DFT results

Compound & Space group & Theory & Result \\
\hline
Mn1 Mo3 & No. 225 & r2SCAN & bulk modulus 209 GPa \\
As4 Ba1 Pd1 Ti2 & No. 63 & r2SCAN & net moment 0.00 μB/atom \\
As2 Hg1 Sn1 & No. 122 & r²SCAN+rVV10 & energy of formation -0.04 eV/atom \\
Ga1 Lu1 O1 & No. 14 & r2SCAN & energy of formation -2.30 eV/atom \\